## Ga3Al7 (C2/m, #12)
DFT (r2SCAN) results
average QTAIM charge of Ga: -0.77 e
average QTAIM charge of Al: 0.33 e